Calculated properties

Formula, Space group, Case, Functional, Remark, Reduction in lattice thermal conductivity at 300 K [%], Excess thermal resistivity at 300 K [m K/kW]
diamond-cubic Ge, -, "Zn_i, uncharged defects, concentration 1×10^20 cm^-3", r²SCAN + T-matrix and Boltzmann transport, this method missed its lab check; sensitive to a small gap between the defect's levels, 40, 11
rutile SnO2, P42/mnm, "Ge_Sn, neutral defects, 1 × 10²⁰ cm⁻³, directionally averaged", r²SCAN + T-matrix and Boltzmann transport, this method missed its lab check, 9.5, 2.2